First-principles data

Crystal, Symmetry, System, Method, Remark, Result
SrOsFeO6, No. 162, -, SevenNet-l3i5 (machine-learned potential), not the ground state; without LO-TO splitting, top zone-centre optical mode 579 cm^-1
Ti2Fe2Rh2ZnAl, P-4m2, -, BEEF-vdW, -, net spin moment 0.0 μB/atom
InBi2, No. 191, uniaxially strained by +0.8% along [1-100], optB88-vdW, -, D(E) averaged from about 0.2 eV below to about 0.2 eV above E_F 0.526 states/eV per atom
Ga6AlN3As4, No. 160, -, PET-OMat-S (machine-learned potential), -, stiffness matrix element C44 38.22 GPa; Poisson's ratio (Voigt–Reuss–Hill average) 0.286; empirically estimated Vickers hardness 5.934 GPa; isotropic aggregate V_P 5.061 km/s; isotropic aggregate V_S 2.769 km/s; θ_D from the mean sound velocity 349.4 K
NiAg2CuIn2, No. 156, (0001)-plane biaxial strain: -1.5%, r²SCAN, -, cell length a 4.442 Å; c lattice constant 5.705 Å; crystal density 9.668 g/cm^3; mean nearest-neighbour distance 2.676 Å; minimum distance from Ag to its nearest neighbors 2.692 Å; first-shell Ag bond distance (max.) 3.339 Å
HfZrS2Te2, -, "sheet, +1% uniaxial strain in its plane, at right angles to a shortest lattice vector", HSEsol, -, workfunction 5.1 eV
C8H8N18O8, No. 2, (001)-plane biaxial strain: -1%, HSE06+D3, -, theoretical band-gap energy 3.0 eV
Be3HgS4, No. 215, -, PET-OMAD-S (machine-learned potential), -, formation energy from the elements -0.8 eV atom⁻¹
LaPt2Ga, No. 194, -, SevenNet-0 (machine-learned potential), -, bulk modulus B 92 GPa
PbCd2ZnSe4, No. 8, -, PET-OMat-S (machine-learned potential), -, volume per atom 31 A^3/atom
CdZr2Mo, No. 123, -, PET-OMat-S (machine-learned potential), -, isotropic shear modulus μ (Hill approximation) 27.90 GPa; Hill-averaged Young's modulus 76.46 GPa; stiffness matrix element C11 178.3 GPa; stiffness matrix element C12 79.93 GPa; stiffness matrix element C13 74.21 GPa; stiffness matrix element C33 105.7 GPa
CrMn3, No. 221, -, MACE-MPA-0 (machine-learned potential), -, minimum optical phonon frequency ω_min at the Γ point (imaginary modes negative) 23.93 cm^-1